Calculated properties

crystal  symmetry  system  functional  remark  result
a free-standing (100) film of 8 cation layers cut from tetragonal (P42/nmc) Hf0.5Zr0.5O2  -  indexed on a 3.6 × 3.6 × 5.2 Å cell, Hf and Zr in alternate planes, with 3 NH3 taken up on each face per 37 Å² cell  LDA on r2SCAN+rVV10 geometries  not checked against measurements; the bare film is only metastable  total-energy change on adsorption per NH3 added to the pristine slab (negative if stabilizing) -1.392 eV
Ga2O3 (amorphous)  -  O atom (bonded to 3 Ga; 2.60 Å from the defect) at interstitial H (charge -1; as a hydroxyl; nearest metals Ga at 2.5 Å, Ga at 2.5 Å, Ga at 2.7 Å, Ga at 2.9 Å and Ga at 3.1 Å)  r2SCAN  not checked against measurements; a learned potential made the glass; metals trap two of the electrons; without the cell's charged background, about 0.2 eV higher per unit of positive charge; with the core hole its sign may differ  initial-state ΔBE(O 1s) vs. the O mean in the defect-free film -0.37 eV; defect-induced initial-state shift in the O 1s binding energy of the same atom -0.32 eV
amorphous Ga-Zn-O with Ga:Zn = 1:2  -  Zn atom (bonded to 4 O; 1.77 Å from the defect) at an O vacancy (charge +2; the missing O was bonded to 3 Zn; nearest metals Zn at 1.8 Å, Zn at 1.9 Å, Ga at 3.0 Å, Ga at 3.1 Å and Ga at 3.2 Å)  r2SCAN  not checked against measurements; a learned potential made the glass; includes a lasting rearrangement of the glass; without the cell's charged background, about 0.2 eV higher per unit of positive charge; with the core hole its sign may differ  initial-state ΔBE(Zn 1s) vs. the Zn mean in the defect-free film 0.87 eV; defect-induced initial-state shift in the Zn 1s binding energy of the same atom 0.96 eV
amorphous In-Ga-Zn oxide (In:Ga:Zn = 3:1:2)  -  O atom (bonded to 1 In, 1 Ga and 1 Zn; 3.88 Å from the defect) at an O vacancy (charge +2; the missing O was bonded to 3 In; nearest metals In at 2.5 Å, In at 2.6 Å, In at 3.0 Å, Zn at 3.2 Å and Zn at 3.4 Å)  r2SCAN  such values missed their lab check; a learned potential made the glass  ¹⁷O QCC (C_Q) 3.71 MHz; EFG asymmetry parameter η 0.83
baddeleyite-type HfO2  -  Fe substitutional on Hf, optimal growth conditions for doping, Fe at -2.59 eV and Hf at -9.21 eV on a chemical-potential scale where the pure elements are 0  r2SCAN with HSE06 band edges  not checked against measurements  charge-state +1 formation energy (EF at the VB maximum) 1.13 eV; charge-state 0 formation energy (EF at the VB maximum) 2.13 eV; charge-state -1 formation energy (EF at the VB maximum) 3.27 eV; charge-state -2 formation energy (EF at the VB maximum) 6.96 eV; charge-state -3 formation energy (EF at the VB maximum) 12.59 eV; defect formation enthalpy with the Fermi energy at midgap 0.43 eV
interfacial Ge dangling bond (Si₂Ge back-bonds) at SiO2 on unstrained Si0.5Ge0.5(001)  -  0.5 Å into the Si0.5Ge0.5 from interface 2, total charge 0, reaction: Ge• + HCl → Ge-Cl + H  LC-ωPBE  one path at one site in one model; not checked against measurements  ΔE(∞), reactants and products each at infinite separation 1.21 eV
amorphous In-Zn-O with In:Zn = 1:3  -  Zn atom (bonded to 4 O; 3.43 Å from the defect) at an O vacancy holding one H (charge -1; as H on metal; the missing O was bonded to 2 In and 2 Zn; nearest metals Zn at 1.9 Å, In at 1.9 Å, Zn at 2.1 Å, In at 2.4 Å and Zn at 2.7 Å)  HSE06 on r2SCAN geometries  such values missed their lab check; a learned potential made the glass; it may ionize in a larger cell; metals trap two of the electrons, and in HSE06 such forms are almost never as stable as charge +1  QCC C_Q for Zn-67 -33.7 MHz
zinc-blende CdTe  F-43m  C substitutional on Cd  DD-RSH-CAM  -  zero-phonon line for electron capture in charge state +1 1.17 eV; relaxation energy for electron capture in charge state +1 0.27 eV; mean phonon energy Eph for capture of an electron by the +1 charge state 17 meV; lower bound to the Huang-Rhys S factor for electron capture at a centre in charge state +1 15.7; configuration-coordinate crossing-point barrier for electron capture by the +1 charge state 0.76 eV; PL band maximum ħω_max for radiative capture of a CBM electron in charge state +1 0.90 eV
amorphous oxide with a metal composition of In:Ga:Zn = 4:1:1  -  Ga atom (bonded to 4 O at 1.83 to 1.88 Å), defect-free quenched configuration #7  LAK on r2SCAN geometries  such values missed their lab check; a learned potential made the glass  nuclear quadrupole coupling constant C_Q of ⁷¹Ga 11.5 MHz
amorphous In-Ga-O with In:Ga = 2:1  -  O atom (bonded to 2 In and 1 Ga; 3.95 Å from the defect) at interstitial H (charge -1; as a hydroxyl; nearest metals Ga at 2.4 Å, In at 2.5 Å, In at 2.7 Å, In at 2.9 Å and In at 3.0 Å)  r2SCAN  not checked against measurements; a learned potential made the glass; the structure isn't a minimum in HSE06; it may ionize in a larger cell; metals trap two of the electrons, and in HSE06 such forms are almost never as stable as charge +1; without the cell's charged background, about 0.2 eV higher per unit of positive charge; with the core hole its sign may differ  initial-state ΔBE(O 1s) vs. the O mean in the defect-free film -0.33 eV; defect-induced initial-state shift in the O 1s binding energy of the same atom 0.15 eV
anatase TiO2 with 1 In for Ti and 1 interstitial H in 16 formula units  -  lowest arrangement found, stress-free, space group Pm, the ideal anatase cell's axes a ≤ b  LDA  the same calculation in PBEsol on the r2SCAN+rVV10 structure missed its lab check  electronic contribution to the permittivity along a 6.71; electronic dielectric constant ε∞ along b 6.37; ε∞ along c 6.04
the aqueous equilibrium [Hf(OH)2(H2O)6]²⁺ + C2H5NO2 ⇌ [Hf(C2H4NO2)(OH)(H2O)4]²⁺ + 3 H2O  -  ligand, in any protonation state: acetohydroxamate  ωB97M-V/SMD//B3LYP-D4 with no outer waters  not checked against measurements, and ωB97M-V/SMD's mean absolute error on binding constants is 9.3 log units  log_10 K (25 °C) 12.2; ΔrG° at 25 °C -69.4 kJ/mol
the reaction Mo(OH)Cl4* → MoOCl4* + H* on Si-terminated Mo5Si3(110)  -  -  harmonic transition-state theory on rev-vdW-DF2  this method missed its lab check on barriers  log₁₀ of the forward rate constant kf (s⁻¹) at 200 °C 5.9; log₁₀ of the forward rate constant kf (s⁻¹) at 300 °C 7.1; log₁₀ of the forward rate constant kf (s⁻¹) at 400 °C 8.0; log10(k_rev/s⁻¹) at 300 °C, per site at unit coverages 4.8
amorphous In-Ga oxide (In:Ga = 1:5)  -  O atom (bonded to 2 In and 1 Ga at 1.88 to 2.09 Å), defect-free, quenched sample 3  LAK on r2SCAN geometries  such values missed their lab check; a learned potential made the glass  ¹⁷O QCC (C_Q) 5.66 MHz
single Ru adatom on bare rutile TiO2(110)  -  adsorption only, no surface reaction  r2SCAN+rVV10  this method missed its lab check; the intact adatom is only metastable; depends on the slab's thickness  Eb = E_slab + E_atom − E_slab+atom 2.57 eV
Al3 In1 P4  P-43m  Hf substitutional on In, atomically ordered alloy  HSE06  this method missed its lab check on levels  zero-phonon line for hole capture in charge state 0 1.99 eV; dFC (hole capture, initial charge state 0) 0.13 eV; photoluminescence peak energy for radiative recombination of a valence-band hole with the defect in charge state 0 1.86 eV; PL FWHM (300 K, hole capture, initial charge 0) 0.19 eV